Computed values

crystal  symmetry  theory  remark  magnetization M [μB per atom]
germanium diphosphide  I-42m, No. 121  r2SCAN+rVV10  -  0.00
RaSrMg2Se4  Cm  DFT (PBEsol)  -  0.00
CsZr2Se4  P21/m  r2SCAN+rVV10  -  0.00
β-silver orthovanadate  -  r2SCAN+rVV10  -  0.00
zirconium telluride Zr3Te4  P63/m, No. 176  r2SCAN+rVV10  -  0.00
Pb2SiS4  Ibam  DFT (r2SCAN)  -  0.00
YSbSe  P4/nmm, No. 129  rev-vdW-DF2  -  0.00
potassium bromate  R3m, No. 160  DFT (r2SCAN)  -  0.00
Na3H2(OH)  Cm, No. 8  DFT (r2SCAN)  -  0.00
SrZnGe2O6  Cm, No. 8  hybrid DFT (HSE06)  -  0.00
WMo2Te6  R3m  HSE06+D3  -  0.00
RaSrSi  Pnma  LAK  -  0.00
Tl5S2I  P4/mbm, No. 127  r2SCAN+rVV10  -  0.00
rock-salt thorium mononitride  Fm-3m, No. 225  DFT (PBE)  -  0.00
CsW3O9  P6/mmm  DFT (r2SCAN)  -  0.00
intermetallic ZrPt  Cmcm, No. 63  DFT (PBEsol)  -  0.00
PtTl4  Im-3m  DFT (PBEsol)  -  0.00
LiBaInAs2  P2/m  hybrid DFT (HSE06)  -  0.00
scandium monohydride  F-43m, No. 216  r2SCAN+rVV10  -  0.07
strontium platinum arsenide SrPt2As2  P4/nmm, No. 129  r2SCAN+rVV10  -  0.00
intermetallic CaMgCd  P4/nmm, No. 129  DFT (PBEsol)  -  0.00
thallium lanthanum tin chloride TlLaSnCl6  P3, No. 143  r2SCAN+rVV10  -  0.00
intermetallic Zr14CoNi2Cu17  P1, No. 1  DFT (r2SCAN)  the magnetic order is undecided  0.00
TaTe4  P4/ncc  r2SCAN+rVV10  -  0.00
cesium triiodide  R-3m, No. 166  DFT (PBE)  -  0.00
intermetallic Zr2Pt  Fd-3m, No. 227  DFT (r2SCAN)  -  0.00
calcium gallate  Fd-3m, No. 227  hybrid DFT (HSE06)  -  0.00
Cs2GeSe4  C2/m, No. 12  r2SCAN+rVV10  -  0.00
Sr2AcN2Cl  P-3m1  DFT (r2SCAN)  -  0.00
PdPtSeBr2  Cm  r2SCAN+rVV10  -  0.00
Tl4Al3Ge3O12Cl  P21, No. 4  DFT (r2SCAN)  -  0.00
intermetallic NaAuZn  P4/nmm, No. 129  DFT (PBE)  -  0.00